Q: What does r²SCAN give for LaPt2Rh (No. 166)?
A: The worst-axis resistivity scaling figure of merit ρ0 × λ is 21.1 ×10⁻¹⁶ Ω m².

Q: What does r²SCAN give for Au3NiSn6 (No. 14)?
A: The worst-axis resistivity scaling figure of merit ρ0 × λ is 21.3 ×10⁻¹⁶ Ω m².

Q: What does r²SCAN give for As4HfNi2Pd2Ti2 (No. 6)?
A: The worst-axis resistivity scaling figure of merit ρ0 × λ is 272 ×10⁻¹⁶ Ω m².

Q: What does r²SCAN give for CaPd9Sr2 (No. 166)?
A: The worst-axis resistivity scaling figure of merit ρ0 × λ is 30.4 ×10⁻¹⁶ Ω m².

Task: estimate the r²SCAN result for Mg17GaAl11 (Cm).
Answer: worst-axis resistivity scaling figure of merit ρ0 × λ 20.1 ×10⁻¹⁶ Ω m²

Task: estimate the r²SCAN result for AlCa2Pt4Zn3 (No. 115).
Answer: worst-axis resistivity scaling figure of merit ρ0 × λ 21.4 ×10⁻¹⁶ Ω m²

Q: What does r²SCAN+rVV10 give for Ba2MnS4 (No. 139)?
A: The worst-axis resistivity scaling figure of merit ρ0 × λ is 57.7 ×10⁻¹⁶ Ω m² and the transport spin polarization Pt is 76 %.

Task: estimate the r²SCAN result for InMg2N (No. 194).
Answer: worst-axis resistivity scaling figure of merit ρ0 × λ 54.9 ×10⁻¹⁶ Ω m²

Task: estimate the r²SCAN result for Al7CaCu2La2 (No. 166).
Answer: worst-axis resistivity scaling figure of merit ρ0 × λ 24.2 ×10⁻¹⁶ Ω m²

Task: estimate the r²SCAN result for CrFeIr6 (No. 123).
Answer: worst-axis resistivity scaling figure of merit ρ0 × λ 8.58 ×10⁻¹⁶ Ω m² and transport spin polarization Pt -16 %

Q: What does r²SCAN give for BaIn5Sc4 (No. 123)?
A: The worst-axis resistivity scaling figure of merit ρ0 × λ is 89.8 ×10⁻¹⁶ Ω m².

Q: What does r²SCAN give for YSc4Mg (P4/mmm)?
A: The worst-axis resistivity scaling figure of merit ρ0 × λ is 42.5 ×10⁻¹⁶ Ω m² and the transport spin polarization Pt is 14 %.

Q: What does r²SCAN give for BaZn2Al4 (Cmmm)?
A: The worst-axis resistivity scaling figure of merit ρ0 × λ is 25.1 ×10⁻¹⁶ Ω m².

Task: estimate the r²SCAN result for PtTa3V8 (No. 160).
Answer: worst-axis resistivity scaling figure of merit ρ0 × λ 17.7 ×10⁻¹⁶ Ω m²

Q: What does r²SCAN give for In3PdSr (No. 62)?
A: The worst-axis resistivity scaling figure of merit ρ0 × λ is 43.7 ×10⁻¹⁶ Ω m².

Task: estimate the r²SCAN+rVV10 result for Y8SiBi3Te4 (R-3m).
Answer: worst-axis resistivity scaling figure of merit ρ0 × λ 23.4 ×10⁻¹⁶ Ω m²